Calculated properties

At the rMS-RPBEl level, tetragonal Ga3PSb2 (I-4m2) shows a volume per atom of 26.2 A^3/atom.
According to optB88-vdW, double perovskite strontium aluminum tantalate (Fm-3m) (+1% biaxial strain in the (110) plane) has a volume per atom of 12.1 A^3/atom.